{"compound": "bare anatase TiO2(101)", "system": "ordered monolayer of the phosphonic acid C2H7O3P (R-PO(OH)2 → RPO3H* + H*, R = ethyl, H* on a surface anion), 3.45 molecules per nm², 2 per cell", "method": "r2SCAN+rVV10 on rev-vdW-DF2 geometries", "remark": "not checked against measurements", "monolayer formation energy per molecule from the uncoated substrate and the vapor (negative values favorable) [eV]": -2.52}
{"compound": "clean Cu2O(111) surface", "system": "ordered monolayer of the thiol C12H10S (R-SH → RS* + H*, R = biphenyl-4-yl, H* on a surface anion), 4.84 molecules per nm², 3 per cell", "method": "rev-vdW-DF2", "remark": "not checked against measurements; a non-stoichiometric surface may be more stable; the molecules pull a cation off the surface, and may etch it", "monolayer formation energy per molecule from the uncoated substrate and the vapor (negative values favorable) [eV]": -2.16, "monolayer formation energy per unit area from the uncoated surface and the gas (negative if favourable) [eV/nm²]": -10.4}
{"compound": "clean α-Al2O3(0001) surface", "system": "ordered monolayer of the phosphonic acid C6H7O3P (R-PO(OH)2 → RPO3H* + H*, R = phenyl, H* on a surface anion), 2.56 molecules per nm², 1 per cell", "method": "r2SCAN+rVV10 on rev-vdW-DF2 geometries", "remark": "not checked against measurements; protons moved, so the layer isn't quite the equation's product; includes a rearrangement of the surface", "monolayer formation energy per molecule from the uncoated substrate and the vapor (negative values favorable) [eV]": -4.93}
{"compound": "clean TiN(100) surface", "system": "ordered monolayer of the phosphonic acid C10H6F17O3P (R-PO(OH)2 → RPO3* + H2, R = 1H,1H,2H,2H-perfluorodecyl), 3.2 molecules per nm², 2 per cell", "method": "optB88-vdW on rev-vdW-DF2 geometries", "remark": "not checked against measurements", "monolayer formation energy per molecule from the uncoated substrate and the vapor (negative values favorable) [eV]": -4.44}
{"compound": "adsorbate-free Cu(111) surface", "system": "ordered monolayer of the sulfonic acid C6H6O3S (R-SO3H → RSO3* + ½ H2, R = phenyl), 5.21 molecules per nm², 2 per cell", "method": "r2SCAN+rVV10 on rev-vdW-DF2 geometries", "remark": "not checked against measurements", "monolayer formation energy per molecule from the uncoated substrate and the vapor (negative values favorable) [eV]": -1.14, "work function of the unfunctionalized surface [eV]": 4.95}
{"compound": "bare Ag(111)", "system": "ordered monolayer of the thiol C6H6S (R-SH → RS* + ½ H2, R = phenyl), 3.97 molecules per nm², 2 per cell", "method": "BEEF-vdW on rev-vdW-DF2 geometries", "remark": "not checked against measurements; without the metal adatoms that real thiolates bind", "monolayer formation energy per molecule from the uncoated substrate and the vapor (negative values favorable) [eV]": -0.52}
{"compound": "adsorbate-free Au(111) surface", "system": "ordered monolayer of the phosphonic acid C10H6F17O3P (R-PO(OH)2 → RPO3H* + ½ H2, R = 1H,1H,2H,2H-perfluorodecyl), 2.29 molecules per nm², 1 per cell", "method": "optB88-vdW on rev-vdW-DF2 geometries", "remark": "not checked against measurements; without the herringbone reconstruction", "monolayer formation energy per molecule from the uncoated substrate and the vapor (negative values favorable) [eV]": -1.52}
{"compound": "unmodified ZrO2(-111) in the monoclinic phase", "system": "ordered monolayer of the phosphonic acid C8H19O3P (R-PO(OH)2 → RPO3H* + H*, R = octyl, H* on a surface anion), 2.25 molecules per nm², 1 per cell", "method": "r2SCAN+rVV10 on rev-vdW-DF2 geometries", "remark": "not checked against measurements; protons moved, so the layer isn't quite the equation's product", "monolayer formation energy per molecule from the uncoated substrate and the vapor (negative values favorable) [eV]": -4.24}
{"compound": "unmodified HfO2(001) in the monoclinic phase", "system": "ordered monolayer of the alcohol C8H18O (R-OH → RO* + H*, R = octyl, H* on a surface anion), 3.79 molecules per nm², 1 per cell", "method": "BEEF-vdW on rev-vdW-DF2 geometries", "remark": "not checked against measurements", "monolayer formation energy per molecule from the uncoated substrate and the vapor (negative values favorable) [eV]": -1.98}
{"compound": "unmodified WO3(001) in the monoclinic phase", "system": "ordered monolayer of the amine C4H11N (R-NH2 → RNH2*, R = butyl), 1.84 molecules per nm², 1 per cell", "method": "rev-vdW-DF2", "remark": "not checked against measurements", "monolayer formation energy per molecule from the uncoated substrate and the vapor (negative values favorable) [eV]": -1.79, "monolayer formation energy per unit area from the uncoated surface and the gas (negative if favourable) [eV/nm²]": -3.3}
{"compound": "adsorbate-free W(110) surface", "system": "ordered monolayer of the amine C8H19N (R-NH2 → RNH2*, R = octyl), 3.54 molecules per nm², 1 per cell", "method": "BEEF-vdW on rev-vdW-DF2 geometries", "remark": "not checked against measurements", "monolayer formation energy per molecule from the uncoated substrate and the vapor (negative values favorable) [eV]": -1.32, "work function of the unfunctionalized surface [eV]": 5.06}
{"compound": "adsorbate-free Ru(0001) surface", "system": "ordered monolayer of the thiol C12H23F3S (R-SH → RS* + ½ H2, R = 12,12,12-trifluorododecyl), 4.54 molecules per nm², 2 per cell", "method": "BEEF-vdW on rev-vdW-DF2 geometries", "remark": "not checked against measurements", "monolayer formation energy per molecule from the uncoated substrate and the vapor (negative values favorable) [eV]": -2.46, "work function of the unfunctionalized surface [eV]": 5.23}
{"compound": "adsorbate-free Mo(110) surface", "system": "ordered monolayer of the phosphonic acid C11H23O3P (R-PO(OH)2 → RPO3H* + ½ H2, R = undec-10-enyl), 3.58 molecules per nm², 1 per cell", "method": "rev-vdW-DF2", "remark": "not checked against measurements", "monolayer formation energy per molecule from the uncoated substrate and the vapor (negative values favorable) [eV]": -3.48, "monolayer formation energy per unit area from the uncoated surface and the gas (negative if favourable) [eV/nm²]": -12.4, "work function of the unfunctionalized surface [eV]": 4.86}
{"compound": "α-quartz SiO2(0001) with 9.7 geminal silanols per nm²", "system": "ordered monolayer of the silanetriol C11H26O3Si (O-H* + R-Si(OH)3 → O-Si(OH)2R* + H2O, R = undecyl), 4.87 molecules per nm², 1 per cell", "method": "optB88-vdW on rev-vdW-DF2 geometries", "remark": "not checked against measurements; the silanes aren't cross-linked; includes a rearrangement of the surface", "monolayer formation energy per molecule from the uncoated substrate and the vapor (negative values favorable) [eV]": -1.75}
{"compound": "2×1 reconstruction of Si(100) with one H at each end of every dimer", "system": "ordered monolayer of the alkene C6H12 (Si-H* + R-CH=CH2 → Si-CH2CH2R*, R = butyl), 3.38 molecules per nm², 2 per cell", "method": "BEEF-vdW on rev-vdW-DF2 geometries", "remark": "not checked against measurements", "monolayer formation energy per molecule from the uncoated substrate and the vapor (negative values favorable) [eV]": -1.37}
{"compound": "adsorbate-free Ni(111) surface", "system": "ordered monolayer of the thiol C4H10S (R-SH → RS* + ½ H2, R = butyl), 3.85 molecules per nm², 1 per cell", "method": "rev-vdW-DF2", "remark": "not checked against measurements", "monolayer formation energy per molecule from the uncoated substrate and the vapor (negative values favorable) [eV]": -1.93, "monolayer formation energy per unit area from the uncoated surface and the gas (negative if favourable) [eV/nm²]": -7.4, "work function of the unfunctionalized surface [eV]": 5.37}